First-principles data

formula; space group; system; method; result
tetragonal CdHg₂S₃; #119; neutral missing sulfur atom (next to 4 Hg), 30-atom host supercell; DFT-r2SCAN; "mean outward shift of the defect site's first shell of neighbours -0.149 Å; largest shift of a host atom 0.854 Å"
orthorhombic TaSn₂; #70; -; DFT-PBEsol; energy of formation -0.10 eV per atom
rhombohedral CdIn₄Sb₄S(11-20) surface; #160; film 9.1 angstroms in thickness; HSEsol; calculated smallest direct gap 1.425 eV
hexagonal LaInO₃; #194; yttrium on the lanthanum site, site fraction 1/6; vdW-DF3-opt2; "calculated widest gap near the Fermi level 2.122 eV; calculated gap between filled and empty levels 2.122 eV"